When Ti(CH3)Cl3 adsorbed on Al-terminated γ-TiAl(110) precovered with 8.8 CH3 per nm² (1.37 nm² cell) is calculated with rev-vdW-DF2 (remark: the surface itself rearranges; the layer has a lower arrangement that the search missed; the search may have missed a lower arrangement of the layer; may include a further rebuilding of the surface; the layer is metastable), the shortest titanium-titanium bond from adsorbate to surface is 2.72 Å, the closest Ti(ads)–Al(surf) contact is 2.77 Å, the closest C(ads)–Al(surf) contact is 2.19 Å, the closest Cl(ads)–Al(surf) contact is 2.38 Å, the Ti–C bond length in the adsorbate is 2.29 Å and the longest C-H bond length in the adsorbate is 1.11 Å.